Simulation summary

SiO<sub>2</sub>/Si<sub>0.75</sub>Ge<sub>0.25</sub>(001) strained to Si, Si atom (bonded to 3 Si at 2.35 to 2.54 Å; 2.1 Å from the defect's centre; 6.2 Å into the Si0.75Ge0.25 from the interface) at a Ge vacancy (charge 0; 7.7 Å into the Si0.75Ge0.25 from the interface) in a stack / r2SCAN ΔSCF on HSE06 geometries (remark: atoms' shifts narrowly missed their lab check; one small model of the interface; the alloy is an ordered stand-in; the frozen core made Si's shifts 12% too large in test molecules) / core-level Si 2p binding-energy shift (relative to the same atom without the defect) -0.08 eV